Compound, Symmetry, Case, Method, Remark, Result, experiment
NiFeB2, #31, -, DFT (r2SCAN), -, density 7.13 g cm⁻³; energy relative to the most stable decomposition products 18 meV/atom; density of states at the Fermi level 0.34 per eV per atom, -
SnS2, Fd-3m, -, "HSE06, on the structure from r²SCAN+rVV10, of the electrons alone, at long wavelengths", -, HSE06 birefringence 0.000; HSE06 refractive index 2.505, "SnS2 (CdI2 type, P-3m1): size of the birefringence = 0.69 (single crystal, at 690 nm); SnS2 (P-3m1): refractive index = 2.16 (at 589 nm, least principal value)"
rutile hafnium(IV) oxide, -, -, an optimally tuned hybrid (PBE-based), -, tuned amount of Fock exchange in the short range 27.9 %; WF spread Ω for the orbital used to tune the hybrid 1.15 Å², -
Pd3BaSb5, #191, -, DFT (r2SCAN), -, calculated band-gap energy 0.0 eV, -
B2SbP, #122, -, hybrid DFT (HSE06), -, calculated band-gap energy 1.5 eV, -
Tm10AsS11, #12, -, DFT (r2SCAN), -, compression modulus 76 GPa, -
Cd2In4Sn2AsP7, Cm, -, r²SCAN+rVV10, -, calculated band-gap energy 0.5 eV, -
Al2Mg3N4, #15, -, r²SCAN+rVV10, -, formation energy from the elements -1.2 eV per atom, -
IrPd3NaCs2Te6, #166, "temperature: 300, bands: hse06, carriers: holes, doping: 19", perturbation theory (r²SCAN), -, high-frequency dielectric constant used as input to AMSET 10.6, -
ZnAs2Cl2, R-3m, gap: HSE06, "Meep, on r²SCAN with the gap of HSE06", -, mask's best-focus shift between two pitches 8.7 nm; contrast of the reticle's dense line/space pattern 99.9 %, -
MoSiP3, P-3m1, -, rev-vdW-DF2, -, density 4.03 g cm⁻³; energy relative to the most stable decomposition products 36 meV/atom, -
Zn2AuMg(311) slab, #216, -, DFT (r2SCAN), perhaps lowered by a distortion, surface energy γ 0.7 J m-2, -